Task: estimate the N12 result for hexagonal close-packed Ru (-1.5% strain applied along the [0001] axis).
Answer: lowest ω_opt(Γ) (< 0 if imaginary) 202.3 cm-1

Q: What does MACE-MPA-0 (machine-learned potential) give for D022 TaNi₃ in I4/mmm, No. 139?
A: The lowest ω_opt(Γ) (< 0 if imaginary) is 149.2 cm-1.

Task: estimate the PET-OMat-S (machine-learned potential) result for CuHg₂AlSe₄ in I4̄2m, No. 121.
Answer: lowest ω_opt(Γ) (< 0 if imaginary) 29.47 cm-1

Task: estimate the PET-OMat-S (machine-learned potential) result for La₄PAsSb₂ in P2/m, No. 10 (-0.5% strain applied along the [001] axis).
Answer: lowest ω_opt(Γ) (< 0 if imaginary) 65.95 cm-1